{"formula": "FeNb2O6", "sg": "Pbcn, No. 60", "xc": "r²SCAN+U", "heat of formation [eV atom⁻¹]": -2.72}
{"formula": "MgAg3In3", "sg": "R-3, No. 148", "xc": "r2SCAN", "V/N [Å^3/atom]": 22.2}
{"formula": "ordered Hf0.875Ti0.125O2", "sg": "P1, No. 1", "xc": "r²SCANh", "net spin moment [Bohr magnetons per atom]": 0.00}
{"formula": "Ruddlesden-Popper Sr3Fe2O6", "xc": "r2SCAN", "heat of formation [eV atom⁻¹]": -2.52, "experiment": "formation enthalpy -684.6 kcal/mol (298 K)"}